Simulation summary

## C2H6 adsorbed on Ru(0001), with a quarter layer of O in hcp hollows (2×2), coverage 0.99 per nm², intact
r2SCAN+rVV10 results
shortest bond from adsorbate H to surface Ru: 2.01 Å
largest change in C-H bond length on adsorption: 0.036 Å
largest change in C-C bond length on adsorption: -0.005 Å

## RuH(PF₃)₄ adsorbed on CsCl-type RuSi(110) with Ru/Si termination
rev-vdW-DF2 results
remark: some starts fell apart, so it may be short-lived
shortest bond from adsorbate H to surface Ru: 1.81 Å
longest Ru-P bond length within the adsorbate: 2.29 Å
longest F-P bond length within the adsorbate: 1.58 Å
Ru-H bond length within the adsorbate: 1.82 Å